First-principles data

formula, space group, case, method, frequency below which phonons contribute 50% of κL [1/cm], frequency below which phonons contribute 90% of κL [1/cm]
Ba2FeLuO6, "Fm-3m, no. 225", 300 K, r²SCAN+U, 63, 191